DFT results

| crystal | symmetry | system | method | remark | substitution energy E$_{sub}$ [eV] |
|---|---|---|---|---|---|
| Rb$_4$CuSi$_2$O$_7$ | P$\bar{1}$ | substitutional N impurity at the O site (site 3 of 4), 1 in 14 | DFT-PBEsol | doubtful | 5.48 |
| calcium orthostannate (Ca$_2$SnO$_4$) | Pbam | substitutional Ta impurity at the Sn site, 1 in 4 | WC | doubtful: it includes the strain energy of another functional's geometry | -3.24 |
| Hf$_2$CrB$_6$ | P$\bar{3}$1m | substitutional Ta impurity at the Hf site, 1 in 6 | DFT-r2SCAN | - | 0.58 |
| Y$_2$Pd$_3$ZnSi$_4$ | P$\bar{4}$m2 | substitutional Cu impurity at the Pd site (5-fold site), 1 in 12 | DFT-HSE06 | - | 1.28 |
| Ru$_2$B$_3$ | P6$_3$/mmc | substitutional Ni impurity at the Ru site, 1 in 16 | PET-OMat-S (machine-learned potential) | - | 1.27 |
| Al$_3$B$_3$P$_4$As$_2$ | Cm | substitutional In impurity at the B site (next to 1 As and 3 P), 1 in 6 | DFT-r2SCAN | - | -0.59 |
| niobium gallium carbide MAX phase | - | substitutional Li impurity at the Ga site, 1 in 8 | PET-MAD-S 1.6 (machine-learned potential) | - | 1.40 |
| IrRh$_4$ | R$\bar{3}$m | substitutional Pd impurity at the Rh site (next to 3 Ir and 9 Rh), 1 in 28 | DFT-r2SCAN | - | 0.38 |
| Y$_3$Cu$_3$Sb$_4$ | I$\bar{4}$3d | substitutional Ge impurity at the Sb site, 1 in 16 | DFT-PBEsol | - | 0.80 |
| TaRhP | Pnma | substitutional As impurity at the P site, 1 in 8 | DFT-HSE06 | - | 0.90 |
| TiNi$_7$ | Fm$\bar{3}$m | substitutional Mn impurity at the Ti site, 1 in 4 | r2SCAN+rVV10 | doubtful: it includes the strain energy of another functional's geometry | 0.63 |
| K$_4$PdP$_2$S$_8$ | P$\bar{1}$ | substitutional Te impurity at the S site (site 4 of 4), 1 in 16 | DFT-PBEsol | - | 0.85 |
| CaGe$_2$O$_5$ | Pbam | substitutional Cd impurity at the Ge site (5-fold site), 1 in 8 | MACE-MPA-0 (machine-learned potential) | - | 4.93 |
| TaW3Se6Te2 | P3m1 | Sb substituting for Te (next to 3 Ta), 1 in 6 | optB88-vdW | doubtful: it includes the strain energy of another functional's geometry | 0.84 |
| lithium platinate (Li$_2$PtO$_3$) | C2/m | substitutional Mg impurity at the Li site (site 1 of 3), 1 in 12 | DFT-HSE06 | doubtful: it includes the strain energy of another functional's geometry | 0.43 |
| IrCoGa$_2$ | P4/mmm | substitutional Cu impurity at the Co site, 1 in 8 | DFT-r2SCAN | doubtful | 0.54 |
| YInZnS$_3$ | Cmcm | substitutional Al impurity at the Zn site, 1 in 6 | PET-MAD-S 1.6 (machine-learned potential) | - | -0.38 |
| D019 Ti3Sn | P63/mmc | Cu substituting for Sn, 1 in 6 | DFT-r2SCAN | - | 1.53 |
| Y2AuIn8 | Cmmm | Zr substituting for Y, 1 in 6 | DFT-PBEsol | doubtful | 1.22 |
| Al$_4$Zr$_2$C$_5$ | C2/m | substitutional In impurity at the Al site (site 1 of 2), 1 in 12 | SG4 | - | 2.86 |
| Sc4RhPd2In | R-3m | Li substituting for Pd, 1 in 8 | DFT-HSE06 | doubtful: it includes the strain energy of another functional's geometry | 1.77 |
| In$_6$PAs$_2$Sb$_3$ | P3m1 | substitutional Si impurity at the As site (site 2 of 2), 1 in 6 | DFT-r2SCAN | - | 1.51 |
| Ti$_4$InN$_2$S | P$\bar{6}$m2 | substitutional Tl impurity at the In site, 1 in 4 | PET-OMat-S (machine-learned potential) | - | 0.47 |
| ordered CuIn$_{0.5}$Al$_{0.5}$S$_{1.5}$Se$_{0.5}$ | P1 | substitutional Mn impurity at the Cu site (site 1 of 2), 1 in 8 | DFT-HSE06 | doubtful: it includes the strain energy of another functional's geometry | 0.44 |
| CaBi$_2$RuO$_6$ | R3 | substitutional Cd impurity at the Bi site (site 1 of 2), 1 in 6 | MACE-MPA-0 (machine-learned potential) | - | 0.17 |
| Mn5Si3-type pentaniobium trisilicide | - | substitutional W impurity at the Si site, 1 in 12 | DFT-HSE06 | - | 3.10 |
| CuBiSe$_2$ | Pnma | substitutional As impurity at the Se site (4-fold site), 1 in 16 | DFT (LDA) | doubtful: it includes the strain energy of another functional's geometry | 0.94 |
| SnSi$_5$C$_6$ | R3 | substitutional P impurity at the C site (site 2 of 4), 1 in 24 | DFT-PBEsol | - | 2.02 |
| In$_3$Sn$_3$Se$_8$ | R$\bar{3}$m | substitutional Cl impurity at the Se site (next to 1 In and 3 Sn), 1 in 16 | DFT-HSE06 | - | -1.50 |
| MnFeCo2 | P4/mmm | Ru substituting for Fe, 1 in 8 | r2SCAN+rVV10 | doubtful: it includes the strain energy of another functional's geometry | 0.57 |
| CaCu2O3 | Pmmn | Pd substituting for Cu, 1 in 16 | r2SCAN+SOC | doubtful: it includes the strain energy of another functional's geometry | 0.55 |
| HfTi$_4$NbN$_6$ | P4mm | substitutional vanadium impurity at the Hf site, 1 in 4 | DFT-HSE06 | - | 1.20 |